Simulation summary

Q: What does r²SCAN give for CrTcO₄ (I4₁md)?
A: The density is 5.76 g/cm³, the energy above competing phases is -7 meV/atom and the cohesive energy is 5.47 eV/atom.

Q: What does r2SCAN+rVV10 give for Ca3S4 (P2/m) (no spin)?
A: The density is 2.62 g/cm³ and the cohesive energy is 4.72 eV/atom.

Q: What does r²SCAN give for La₃Co₄Ni₁₁ (Cmmm)?
A: The density is 8.39 g/cm³, the energy above competing phases is 37 meV/atom, the cohesive energy is 4.71 eV/atom and the states at Fermi level is 0.69 per eV per atom.

Q: What does r²SCAN give for AgZn5C3 (P1)?
A: The density is 6.44 g/cm³, the energy above competing phases is 34 meV/atom, the cohesive energy is 3.66 eV/atom and the states at Fermi level is 0.17 per eV per atom.

Task: estimate the r2SCAN+U+rVV10 result for LaVF₇ (P1̄).
Answer: density 5.11 g/cm³ and energy above competing phases 8 meV/atom

Task: estimate the r²SCAN result for Ga₃WN₅ (R3m).
Answer: density 7.68 g/cm³, energy above competing phases 216 meV/atom and cohesive energy 4.87 eV/atom

Task: estimate the r²SCAN result for AuBO₂ (Pnma).
Answer: density 5.42 g/cm³, energy above competing phases 211 meV/atom and cohesive energy 5.23 eV/atom

Q: What does r²SCAN give for LaMg2GaO5 (P1)?
A: The density is 5.61 g/cm³, the energy above competing phases is 90 meV/atom and the cohesive energy is 5.59 eV/atom.

Q: What does r2SCAN+U+rVV10 give for LiCu₂VO₄ (I4̄2m)?
A: The density is 4.64 g/cm³.

Task: estimate the r²SCAN result for MnCoIrSi (F4̄3m).
Answer: density 10.93 g/cm³, cohesive energy 5.23 eV/atom and states at Fermi level 0.515 per eV per atom

Task: estimate the vdW-DF3-opt2 result for AgCuSb₂Te₂S₂ (Cmc2₁).
Answer: density 6.18 g/cm³, energy above competing phases 70 meV/atom and states at Fermi level 0.15 per eV per atom

Q: What does r2SCAN+U give for SrLa₂Fe₂O₇ (I4mm)?
A: The density is 6.29 g/cm³ and the energy above competing phases is 31 meV/atom.

Task: estimate the r2SCAN+U result for CaCu₃SnTc₃O₁₂ (R3̄).
Answer: density 6.46 g/cm³ and energy above competing phases 20 meV/atom

Q: What does r2SCAN+rVV10 give for PNO₅ (P2₁/m)?
A: The density is 2.63 g/cm³, the energy above competing phases is 20 meV/atom and the cohesive energy is 4.39 eV/atom.

Task: estimate the r2SCAN+rVV10 result for LaGaTe₃ (P1̄).
Answer: density 6.21 g/cm³, cohesive energy 4.03 eV/atom and states at Fermi level 0.049 per eV per atom
Experiment gives LaGaTe3 (hexagonal) a density of 6.41 g/cm³ (X-ray density).

Task: estimate the r2SCAN+U+rVV10 result for FeScSb2O6 (P21/c).
Answer: density 5.23 g/cm³ and energy above competing phases 39 meV/atom

Q: What does r²SCAN give for Ti₁₁B₁₈C₂ (R3̄m)?
A: The density is 4.57 g/cm³, the energy above competing phases is 4 meV/atom, the cohesive energy is 6.84 eV/atom and the states at Fermi level is 0.14 per eV per atom.

Task: estimate the r²SCAN result for SrMo₂O₆ (R3̄).
Answer: density 4.53 g/cm³, energy above competing phases 186 meV/atom and cohesive energy 5.71 eV/atom

Task: estimate the r2SCAN+rVV10 result for Sn2NbTe6 (P1).
Answer: density 6.55 g/cm³, energy above competing phases 38 meV/atom, cohesive energy 3.49 eV/atom and states at Fermi level 0.16 per eV per atom

Q: What does r2SCAN+U+rVV10 give for MnGeTeO₆ (P2₁/c)?
A: The density is 5.86 g/cm³, the energy above competing phases is 104 meV/atom and the states at Fermi level is 0.05 per eV per atom.

Task: estimate the r²SCAN result for thorium monocarbide (ThC) (Cm).
Answer: density 10.54 g/cm³, cohesive energy 7.16 eV/atom and states at Fermi level 0.323 per eV per atom
Measurements on ThC (Fm-3m) find a cohesive energy of 1435 kJ/mol (heats of formation). Measurements on ThC (NaCl type, Fm-3m) find a density of 10.67 g/cm³ (X-ray density).

Q: What does r²SCAN give for Sc₃Rh₃SiS₂ (P6̄2m)?
A: The density is 6.55 g/cm³, the energy above competing phases is 184 meV/atom, the cohesive energy is 5.66 eV/atom and the states at Fermi level is 0.50 per eV per atom.

Task: estimate the r2SCAN+U result for Cu2BeO3 (P-4m2).
Answer: density 5.43 g/cm³ and energy above competing phases 28 meV/atom

Task: estimate the r2SCAN+rVV10 result for Ta₂Bi₂O (P1).
Answer: density 11.42 g/cm³, energy above competing phases 111 meV/atom, cohesive energy 5.71 eV/atom and states at Fermi level 0.41 per eV per atom

Q: What does r²SCAN give for Al₆Ge (R3̄)?
A: The density is 3.43 g/cm³, the energy above competing phases is 91 meV/atom, the cohesive energy is 3.54 eV/atom and the states at Fermi level is 0.37 per eV per atom.

Task: estimate the r²SCAN result for LaMoN₃ (Pna2₁).
Answer: density 7.01 g/cm³, energy above competing phases 8 meV/atom and cohesive energy 5.88 eV/atom

Q: What does r2SCAN+rVV10 give for Y4TiF16 (P21)?
A: The density is 4.32 g/cm³, the energy above competing phases is 47 meV/atom and the cohesive energy is 6.03 eV/atom.

Q: What does r²SCAN give for Li₄Mn₃Ga₂Te₉ (C2)?
A: The density is 4.50 g/cm³, the energy above competing phases is 77 meV/atom, the cohesive energy is 3.00 eV/atom and the states at Fermi level is 0.36 per eV per atom.

Task: estimate the r²SCAN result for Sc₂MoO₆ (P2/c).
Answer: density 4.81 g/cm³, energy above competing phases 27 meV/atom and cohesive energy 6.50 eV/atom

Task: estimate the r2SCAN+rVV10 result for La₂Ag₂MgSe₅ (C2/m).
Answer: density 6.24 g/cm³ and cohesive energy 4.52 eV/atom

Task: estimate the r2SCAN+rVV10 result for GaMoTe2 (C2/m).
Answer: density 5.36 g/cm³, energy above competing phases 68 meV/atom and cohesive energy 3.79 eV/atom

Q: What does r²SCAN give for BaPbAc2Ni2Ru2O12 (R-3)?
A: The density is 8.60 g/cm³ and the cohesive energy is 5.49 eV/atom.